DFT results

According to LAK, AlGaSSe$_2$ in Cc, no. 9 has a mixing enthalpy with respect to Imm2 Ga$_2$SSe$_2$ and Imm2 Al$_2$SSe$_2$ of 1.868 meV/atom.